DFT results

FrBaF3 (R3c, rhombohedral) | HSE06 | enthalpy of formation -3.43 eV/atom
Mg2Si2As3P (C2, monoclinic) | PET-OMAD-S (machine-learned potential) | average volume per atom 22.6 Å^3/atom
Li4Ta3NbO12 (Im-3m) | r2SCAN (remark: without LO-TO splitting) | top zone-centre optical mode 969 1/cm
Au2HgSiSSe3 (Cm, monoclinic) | DD-RSH-CAM | calculated direct band gap 1.869 eV